An O atom (bonded to 2 In and 1 Zn; 2.37 Å from the defect) at an O vacancy holding one H (charge +1; as H on metal; the missing O was bonded to 2 In, 1 Ga and 1 Zn; nearest metals Ga at 1.6 Å, Zn at 2.0 Å, In at 2.2 Å, In at 2.6 Å and Zn at 3.3 Å) in amorphous InGaZnO4 generated with a cooling rate of 3 K/ps was studied in LAK on r²SCAN geometries (remark: such values missed their lab check; a learned potential made the glass), where its ¹⁷O quadrupolar coupling constant C_Q equals 5.91 MHz.